MgHf2Au3 (P4/mmm), P = 10 GPa by HSE06 (remark: without LO-TO splitting) → top zone-centre optical mode 278 cm-1
VOCl2Br (C2/m), using the TaOCl2Br cell parameters by r²SCAN+D3(BJ) → lowest zone-center optical phonon frequency (negative if imaginary) -675.7 cm-1
In2Al3N5 (R3m), ε_biax = +1% in the (0001) plane by SevenNet-0+D3(BJ) (machine-learned potential) → mean atomic volume 12.7 Å^3/atom
Na4H4TeS3 (P1) by PBEsol → transverse sound velocity vt of the polycrystalline aggregate 2.075 km s⁻¹, Debye temperature from elastic constants 264.9 K
RbIn2ClBr2 (I4/mmm) by PBEsol → mean atomic volume 34.5 Å^3/atom
LiTiRhPb (F-43m) by LDA (VWN) → CBM effective mass 0.99 m_e
CdCN2 (I-4m2) by HSE06+BSE → binding energy of the first direct exciton 0.958 eV, energy of the first bright exciton 3.343 eV, RI at 589 nm (incl. excitons) 1.957
VBiO5 (C2/c), ε_biax = +1.5% in the (001) plane by PBEsol (remark: doubtful) → εs 14.3
Y2ZnGeN4 (I-4), on the lattice of Sc2ZnGeN4 by PET-OMAD-S (machine-learned potential) → lowest zone-center optical phonon frequency (negative if imaginary) 88.80 cm-1
Pt2CuZn (Fm-3m) by PBEsol → E_form -0.36 eV per atom
BaSiN2 (I-42d), +2.4% biaxial strain parallel to (110), zero out-of-plane strain by SOGGA11 (remark: without LO-TO splitting) → top zone-centre optical mode 965 cm-1
zeta′-Au5Sn by WC → near-Fermi-level density of states (DOS, window half-width ≈ 0.2 eV) 0.284 states/eV per atom
HfAuGa (F-43m) by LDA → E_form -0.57 eV per atom
PbSn3Se4 (Cmmm) by LAK → E_form -0.41 eV per atom
TlVOBr3Cl (P1) by LDA → lowest zone-center optical phonon frequency (negative if imaginary) 37.81 cm-1
Y2O2ClBr (P4mm) by MACE-MPA-0 (machine-learned potential) (remark: doubtful: it relaxed to a cell whose proportions differ from the given one's by over 8%; without LO-TO splitting) → top zone-centre optical mode 529 cm-1
TaW2C2 (Immm) by PBEsol (remark: without LO-TO splitting) → top zone-centre optical mode 717 cm-1
Rb2AuH5 (I4mm) by r2SCAN → calculated bandgap 1.92 eV
BeCa3O4 (I-42m) by MS-PBEl → CBM effective mass 0.43 m_e
Ta2NbSb (P42/mmc) by optB88-vdW → near-Fermi-level density of states (DOS, window half-width ≈ 0.2 eV) 0.487 states/eV per atom
Cd5STe4 (I-4m2) by PBEsol → modulus of rigidity (Hill average) 14.48 GPa, Young's modulus E in the Hill approximation 39.19 GPa, C11 69.67 GPa, C12 27.56 GPa, C13 38.69 GPa
AgAl3 (Pmmm) by PBEsol → Debye temperature from elastic constants 325.2 K
Li2PdO3 (C2/m) by r²SCAN+D3(BJ)-ATM → mean atomic volume 8.9 Å^3/atom
Pt3Sn4 (C2/m) by r2SCAN → crystal density 12.04 g/cc, average nearest-neighbor distance 2.692 Å, length of lattice vector a 12.70 Å, lattice constant b 4.217 Å, unit-cell parameter c 5.652 Å, conventional-cell β 105.0 degrees
Nd2Ni2GeSi (P-6m2) by PBEsol → net spin moment 1.01 μB/atom
Hg4SSe2Te (Pmm2) by PET-OMAD-S (machine-learned potential) (remark: without LO-TO splitting) → top zone-centre optical mode 218 cm-1
In2Ga3P4Sb (Cm) by PET-OMAD-S (machine-learned potential) → bulk modulus B 65 GPa
Hf2N (Pnnm) by r2SCAN → room-temperature resistivity 28.3 micro-ohm cm
TiMo3S4Te4 (P3m1) by r²SCAN+D3(BJ) → calculated bandgap 0.00 eV
Rh6ZnGaSn4 (P6/mmm) by LDA (VWN) → near-Fermi-level density of states (DOS, window half-width ≈ 0.4 eV) 0.649 states/eV per atom
Sc3CoPd2Ag3Zn3 (Imm2) by PBEsol → near-Fermi-level density of states (DOS, window half-width ≈ 0.4 eV) 0.588 states/eV per atom, spin polarization near EF -3.46 %, highest Γ-point phonon frequency of the simulation cell 250.4 cm-1, maximum site-projected spin moment 0.569 μ_B, E_mix (ref. ScPdAgZn and ScCoAgZn, both F-43m) -4.939 meV/atom
Cs2AcLaSeS3 (Pm) by TM → mean atomic volume 34.1 Å^3/atom